Calculated properties

| Crystal | Symmetry | Functional | Remark | Energy of mixing from AlP and AlAs in the P63mc structure [meV/atom] |
|---|---|---|---|---|
| Al6As5P | P31m, No. 157 | r²SCAN | doubtful: it includes the strain energy of another functional's geometry | 2.006 |